PBEsol run on tetragonal CuAg2Pd (I4/mmm) finished: B_0 = 148 GPa
PET-OMat-S (machine-learned potential) run on In3Al3NP5 (P3m1) finished: B_0 = 76 GPa
MACE-MPA-0 (machine-learned potential) run on tetragonal Y6Pd2LiZn3 (I4mm) finished: B_0 = 58 GPa
MACE-MPA-0 (machine-learned potential) run on monoclinic Sr6InGa2Si3 (C2) finished: B_0 = 35 GPa
PBEsol run on hexagonal HfZrCSb (P-6m2) finished: B_0 = 150 GPa
PET-OMAD-S (machine-learned potential) run on orthorhombic Zr2Ti2SiGe (Imma) finished: B_0 = 121 GPa
SevenNet-l3i5+D3(BJ) (machine-learned potential) run on trigonal GaAsSiTe (P3m1) finished: B_0 = 43 GPa
rigid-ion Morse (force field) run on rhombohedral CuAlSn2O6 (R3) finished: B_0 = 164 GPa